Calculated properties

At the PBEsol on rescaled r2SCAN geometries (VASP) level, Sb on Si's site at the quadruple Shockley stacking fault (4,4) on (0001) in SiC (space group P63mc) (4H polytype, Zhdanov numbers counted towards the Si face, charge +1, relative to its hexagonal site in the bulk on the polar fault's lower-energy side) (remark: not checked against measurements; uncertain by about 0.01 eV from the potential step across the fault) shows a segregation energy E_seg (negative if favourable) in locally hexagonal stacking, 0.9 Å from the fault centre on the anion-face side of 0.129 eV, a relative energy of the site with local cubic stacking 1.6 Å from the fault midplane on the cation-face side of 0.148 eV and a segregation energy E_seg (negative if favorable) in locally cubic stacking, 3.5 Å from the fault center on the anion-face side of 0.117 eV.